DFT results

Compound  Symmetry  Theory  Incompressibility [GPa]
K₂TlAs  Amm2, orthorhombic  GGA-PBEsol  17
MgSn₄Se₅  I4/m, tetragonal  r²SCAN  44
NaLiZnS2  P3m1  HSE  42
Cs₄RuO₄  C2/m, monoclinic  MACE-MPA-0 (machine-learned potential)  24
LiGaSTe  Cc  r²SCAN  37
InAl5PSb5  P3m1  PET-OMat-S (machine-learned potential)  49
Mg₃Cu₄Ga  I4/mmm, tetragonal  r²SCAN  87
KB2BiO6  R-3  SevenNet-0 (machine-learned potential)  39